Simulation summary

[r2SCAN+D3(BJ)] GeCl2 (space group Pnma): ΔHf = -0.93 eV per atom
[DFT-PBEsol] Rb2NaP (space group P63/mmc): ΔHf = -0.24 eV per atom
[DFT-PBEsol] RbCsBr2 (space group R-3m): ΔHf = -1.88 eV per atom
[PET-OMat-S+D3(BJ) (machine-learned potential)] In3AlBi4 (space group P-43m): ΔHf = 0.14 eV per atom
[RPA@r2SCAN] BSiAsN4 (space group No. 146): ΔHf = -0.46 eV per atom
[SOGGA11] SnGeCO6 (space group P312): ΔHf = -0.45 eV per atom
[DFT-PBEsol] Al2SnSe (space group I-42d): ΔHf = -0.20 eV per atom
[DFT-HSE06] Cs2Ni4Se3S (space group No. 38) (remark: doubtful: it relaxed to a cell whose proportions differ from the given one's by over 8%): ΔHf = -0.59 eV per atom
[rev-vdW-DF2] Zn2CdHgS4 (space group No. 111): ΔHf = -0.69 eV per atom
[DFT (LDA)] NbPt6Ga (space group No. 123) (remark: doubtful: it includes the strain energy of another functional's geometry): ΔHf = -0.59 eV per atom
[r2SCAN+rVV10] Ra4AsP3H4 (space group No. 160) (remark: doubtful: it includes the strain energy of another functional's geometry): ΔHf = -0.82 eV per atom
[DFT-PBEsol] InGaPSb (space group No. 156): ΔHf = -0.16 eV per atom
[DFT-r2SCAN] TiNbGe (space group No. 139): ΔHf = -0.58 eV per atom
[MACE-MPA-0 (machine-learned potential)] Cs3OI (space group No. 221): ΔHf = -1.29 eV per atom
[DFT-HSE06] TaPtAl (space group No. 107): ΔHf = -0.81 eV per atom
[DFT-PBEsol] KIrTe2 (space group P-3m1): ΔHf = -0.53 eV per atom